{"formula": "Au₂Ca₂AsSb", "sg": "P3m1", "xc": "PBEsol+D3", "enthalpy of formation [eV per atom]": -0.87}
{"formula": "NbVCl6", "sg": "I4/mmm", "xc": "OFR2", "remark": "not the ground state; doubtful: it includes the strain energy of another functional's geometry", "enthalpy of formation [eV per atom]": -1.26}
{"formula": "Cd3In3Bi3SeS2", "sg": "Cm", "xc": "r2SCAN+D4+SOC", "remark": "doubtful: it includes the strain energy of another functional's geometry", "enthalpy of formation [eV per atom]": -0.35}
{"formula": "BaPdAs", "sg": "P6̄m2", "xc": "r2SCAN meta-GGA", "remark": "doubtful: it includes the strain energy of another functional's geometry", "enthalpy of formation [eV per atom]": -1.04}
{"formula": "Zn₂InNi₂Ca", "sg": "P3̄m1", "xc": "r2SCAN meta-GGA", "enthalpy of formation [eV per atom]": -0.20}
{"formula": "Be₂AsP₇", "sg": "P1", "xc": "TM", "enthalpy of formation [eV per atom]": -0.09}
{"formula": "SnAuAs", "sg": "R3m", "xc": "HSE06 hybrid DFT", "remark": "doubtful: it includes the strain energy of another functional's geometry", "enthalpy of formation [eV per atom]": -0.05}
{"formula": "AgGePSe", "sg": "R3m", "xc": "revTPSS", "remark": "doubtful: it includes the strain energy of another functional's geometry", "enthalpy of formation [eV per atom]": 0.05}
{"formula": "Y₃Si₂", "sg": "R3̄m", "xc": "HSE06+D3(BJ)", "enthalpy of formation [eV per atom]": -0.43}
{"formula": "TaSn₂ScO₆", "sg": "Amm2", "xc": "rev-vdW-DF2", "remark": "doubtful: it includes the strain energy of another functional's geometry", "enthalpy of formation [eV per atom]": -2.53}
{"formula": "CuAuLa₂Ge₂", "sg": "P3m1", "xc": "HSE06 hybrid DFT", "remark": "doubtful: it includes the strain energy of another functional's geometry", "enthalpy of formation [eV per atom]": -0.85}
{"formula": "CdMg₃O₄", "sg": "R3̄m", "xc": "r2SCAN meta-GGA", "enthalpy of formation [eV per atom]": -2.55}
{"formula": "Lu₂O₃", "sg": "Pnma", "xc": "r2SCAN meta-GGA", "enthalpy of formation [eV per atom]": -3.76, "lab value": "Lu2O3 (Ia-3): formation enthalpy -452.8 kcal/mol (298 K, combustion calorimetry)"}
{"formula": "Hf3VP4", "sg": "P3m1", "xc": "DFT (PBEsol)", "enthalpy of formation [eV per atom]": -1.19}
{"formula": "Hf2TiSnC4", "sg": "P3m1", "xc": "r2SCAN meta-GGA", "enthalpy of formation [eV per atom]": -0.21}
{"formula": "Eu2CdBi2", "sg": "Cmc21", "xc": "HSE06 hybrid DFT", "remark": "doubtful: it relaxed to a cell whose proportions differ from the given one's by over 8%", "enthalpy of formation [eV per atom]": -0.86}
{"formula": "In2SeS", "sg": "P2/m", "xc": "revTPSS", "remark": "doubtful: it includes the strain energy of another functional's geometry", "enthalpy of formation [eV per atom]": -0.47}
{"formula": "Cu₄PbSrO₄", "sg": "I4̄m2", "xc": "TM", "remark": "doubtful: the cell isn't fully relaxed", "enthalpy of formation [eV per atom]": -1.00}
{"formula": "PdTaGe", "sg": "P6₃mc", "xc": "HSE06 hybrid DFT", "remark": "doubtful: it includes the strain energy of another functional's geometry", "enthalpy of formation [eV per atom]": -0.40}
{"formula": "GaInAs₂", "sg": "Pmm2", "xc": "PBEsol+D3(BJ)", "remark": "doubtful: it includes the strain energy of another functional's geometry", "enthalpy of formation [eV per atom]": 0.02}
{"formula": "MgK₂SiS₄", "sg": "I4̄2m", "xc": "DFT (PBEsol)", "enthalpy of formation [eV per atom]": -1.20}
{"formula": "M-fergusonite NbLuO₄", "xc": "DFT (PBEsol)", "enthalpy of formation [eV per atom]": -3.20}
{"formula": "CaMgTl2Cl6", "sg": "R-3", "xc": "r2SCAN meta-GGA", "enthalpy of formation [eV per atom]": -1.96}
{"formula": "ZrSi", "sg": "Fm3̄m", "xc": "DFT (PBEsol)", "enthalpy of formation [eV per atom]": -0.75, "lab value": "ZrSi (FeB type, Pnma): formation enthalpy -37 kcal/mol (298 K)"}
{"formula": "PbTi2O5", "sg": "Pmmn", "xc": "DFT (PBEsol)", "enthalpy of formation [eV per atom]": -2.63}
{"formula": "La₃K₃S₃Te₂Se", "sg": "Cm", "xc": "N12", "enthalpy of formation [eV per atom]": -1.63}
{"formula": "FeSr₂O₂Cl₂", "sg": "I4/mmm", "xc": "r2SCAN+rVV10", "enthalpy of formation [eV per atom]": -2.54}
{"formula": "Cu₆BSn₂", "sg": "Fm3̄m", "xc": "PET-OMat-S (machine-learned potential)", "enthalpy of formation [eV per atom]": 0.17}
{"formula": "In₄NP₂As", "sg": "P3m1", "xc": "DFT-LDA", "enthalpy of formation [eV per atom]": -0.06}
{"formula": "Ag₄CaP₂", "sg": "R3̄m", "xc": "rMS-RPBEl", "remark": "doubtful: it includes the strain energy of another functional's geometry", "enthalpy of formation [eV per atom]": -0.24}
{"formula": "LaMgNO", "sg": "P4/mmm", "xc": "DFT (PBEsol)", "enthalpy of formation [eV per atom]": -1.83}
{"formula": "NiRh₂ScB", "sg": "P4/mmm", "xc": "HSE06 hybrid DFT", "enthalpy of formation [eV per atom]": -0.90}